Simulation summary

Formula; Case; Theory; Remark; Result
bare alpha-Al2O3 (0001); "surface Al atom (bonded to 3 O, and to Cl of the adsorbate; 0.3 Å above the adsorbate-free surface's top heavy atom; one of 3 alike) beside intact adsorbed NbCl5, surface coverage 0.73 nm⁻²"; PBEsol ΔSCF on r²SCAN+rVV10 geometries; "its lab check passed, but had no case like this; at best metastable, as a reacted form is lower"; Al 2p3/2 chemical shift referenced to the substrate's own Al 2p3/2 line 0.24 eV
AlN(10-10) with one NH2 on each surface Al atom and one H on each surface N atom; "Al atom (in C2H8AlN2; bonded to N and C, and to 2 N of the surface) of the adsorbed product of the step N-AlEt2* + N2H4 → N-AlEt(NHNH2)* + C2H6 (earlier: AlEt3 monomer binds at N-H and loses Et as C2H6), surface coverage 1.08 nm⁻²"; HSE06 ΔSCF on r²SCAN+rVV10 geometries; "not checked against measurements; the product may have lower forms"; Al 2p3/2 CLS (reference: Al coordinated to 3 C in a free Et3Al molecule) -1.72 eV